Crystal & Space group & Theory & Remark & Result \\
\hline
Al1 C1 Mo2 & No. 166 & HSE & without LO-TO splitting & highest zone-center phonon 654 cm⁻¹ \\
Ge2 La1 Mg1 Pt1 & No. 119 & r²SCAN & - & bulk modulus 100 GPa \\